* pristine (001) facet of m-HfO₂, surface Hf atom (bonded to 4 O, and to Cl of the adsorbate; 0.8 Å below the adsorbate-free surface's top heavy atom) beside intact adsorbed AlMe2Cl, coverage 0.95 per nm²: HSE06 ΔSCF on r2SCAN+rVV10 geometries (remark: its lab check passed, but had no case like this; the surface is metastable, as it has a lower form; its calibration, in a metal, may not carry over; a bond of the surface opens; less sure for a transition metal in a compound) EB(Hf 4f7/2) (adsorbate-free surface E_vac = 0, calibrated to one experimental line) 22.15 eV